DFT results

C4H9FeN2O2S [C2/m]; HSE06; calculated minimum direct energy gap: 3.44 eV
weberite-type Na2Te2O7; r²SCAN shifted to the HSE06 gap; real part of the refractive index for E ∥ a at 589 nm: 1.88; index of refraction for b-polarized light (589 nm): 1.87; refractive index n_c at 589 nm: 1.93
PbBiS2F [P4/nmm]; r²SCAN+rVV10; NN Bi–S separation: 2.49 Å; NN Pb–F separation: 2.53 Å
Ba6Ag5Au [Cmmm]; r2SCAN; absorption cross section per unit volume of a small sphere in water from 400 to 700 nm: 21 μm²/μm³; absorption cross section per unit volume of a small sphere in water from 700 to 1350 nm: 18 μm²/μm³